DFT results

tetragonal AgNiRhF6 [P42nm, No. 102] by hybrid DFT (HSE06) => maximum magnitude of the atomic-sphere moment μ(Ni) 1.77 Bohr magnetons
monoclinic CrNbMoO6 [C2/c, No. 15] by hybrid DFT (HSE06) => maximum magnitude of the atomic-sphere moment μ(Cr) 2.46 Bohr magnetons, maximum magnitude of the atomic-sphere moment μ(Mo) 1.14 Bohr magnetons